According to r2SCAN, substitutional Si on the Ga site at a mixed-type threading dislocation with b = a + c in gallium nitride (GaN) (P6₃mc) (Burgers vector 1/3⟨11-23⟩, line along [0001], glide plane (1-100), lowest core structure found, one defect per 10.4 Å of line) has a distance from Si to its nearest atom (in the bulk, charge +1) of 1.78 Å and a Löwdin charge of Si (in the bulk, charge +1) of 1.46 e. At the PBEsol level, Si solute substituting for Ta at the edge dislocation with Burgers vector 1/2⟨111⟩ in Ta (Im3̄m) (Burgers vector 1/2⟨111⟩, line along ⟨112⟩, glide plane (110), one defect per 8.0 Å of line) shows a distance from Si to its nearest atom (in the bulk) of 2.82 Å and a Löwdin charge of Si (in the bulk) of -0.32 e. According to r2SCAN, substitutional Si solute on the Zr site at the (0001) deformation fault (I2) in Zr (P6₃/mmc) has a distance from Si to its nearest atom (on the site nearest the fault plane) of 3.061 Å, a distance from Si to its nearest atom (far from the fault) of 3.059 Å and a relaxation volume (far from the fault) of -14.3 Å³.